First-principles data

Compound	Space group	System	Method	Remark	Result
Mo4Se5S3	Cm	-	GFN1-xTB (tight binding)	-	hole conductivity effective mass (directional harmonic mean) 1.269 mₑ
gamma-Si₃N₄	Fd-3m	at 6 GPa	r2SCAN	doubtful	hole conductivity effective mass (directional harmonic mean) 0.770 mₑ
Al2SeS	R3m	+1.2% biaxial strain in the (0001) plane	PBE+D3(BJ)	-	hole conductivity effective mass (directional harmonic mean) 0.500 mₑ; strain energy per atom 2.386 meV per atom; average in-plane stress (σxx + σyy)/2 (tensile > 0) 1.417 GPa
BeCdSSe	P3m1	-	PBE	-	hole conductivity effective mass (directional harmonic mean) 0.449 mₑ
Ga₂Sc₂YN₅	R3m	cell parameters taken from YSc₂In₂N₅	r2SCAN	-	hole conductivity effective mass (directional harmonic mean) 0.642 mₑ
TiSnSi2O8	Immm	on the lattice of SnGeSi2O8	mBJ	-	hole conductivity effective mass (directional harmonic mean) 1.786 mₑ
ordered Al₀.₅Ga₁.₅O₃	Cm	+2% biaxial strain parallel to (010), zero out-of-plane strain	PBEsol	-	hole conductivity effective mass (directional harmonic mean) 3.557 mₑ; strain energy per atom 9.430 meV per atom; average in-plane stress (σxx + σyy)/2 (tensile > 0) 8.004 GPa
BiPSe₄	Cm	-	PBE	doubtful: the gap is so narrow that the bands may be inverted	hole conductivity effective mass (directional harmonic mean) 0.774 mₑ
Sc₂BN₃	P3m1	-	PBEsol	-	hole conductivity effective mass (directional harmonic mean) 1.637 mₑ
cubic antiperovskite Na₃OCl	-	-	TASK	-	hole conductivity effective mass (directional harmonic mean) 3.208 mₑ
AlGaO₃	R32	-	LDA	doubtful	hole conductivity effective mass (directional harmonic mean) 1.460 mₑ
Hf₂SnPb₃O₉	P4/mmm	-	PW91	doubtful	hole conductivity effective mass (directional harmonic mean) 1.727 mₑ